SiCl3 in R-3, at p = 4 GPa
functional: HSE06+D3
mean atomic volume: 23.7 Å^3/atom